SbGaSe2Te [Cm] (-1% biaxial strain in the (100) plane) was studied in PBE+D3(BJ), where its calculated energy gap equals 0.00 eV.

Within GFN1-xTB (tight binding), SnSi5Ge6 [Pm] (-0.8% uniaxial strain along [100]) (remark: doubtful) is found to have a me* of 0.32 m0.